DFT results

Compound, Symmetry, Theory, L*, a* (CIELAB colour), b*, CIELAB chroma C*
Sr2Rh3Sb2, C2/m, DFT-r2SCAN, 74, -3, 6, 7
Ni₄Ti₃P₄, "Immm, no. 71", DFT-r2SCAN, 77, -2, 4, 5
CoMn₄V₅, "P4/mmm, no. 123", DFT-r2SCAN, 76, 0.00, -2, 2
Y₄SbS₂, "Cmcm, no. 63", DFT-r2SCAN, 70, 1, 11, 11
NiPd₂Si, "Cmcm, no. 63", DFT-r2SCAN, 79, 0.00, 6, 6
VTiCu₆Se₈, "P4̄m2, no. 115", DFT-r2SCAN, 60, 8, -5, 9
Al₃Ir₂NiSc₃, "P6̄2m, no. 189", DFT-r2SCAN, 78, 1, -4, 4
GaRhRuNb, "F4̄3m, no. 216", DFT-r2SCAN, 77, 2, -5, 5
ZnIn4Ga, I422, DFT-r2SCAN, 96, 0.00, 0.00, 0.00
Zn₃NiTi, "Pm3̄m, no. 221", DFT-r2SCAN, 76, -5, 5, 7
La6Mg2CoRu, Fm-3m, DFT-r2SCAN, 79, -2, 12, 12
Sc5HfRh6, Cmmm, DFT-r2SCAN, 71, 10, 14, 17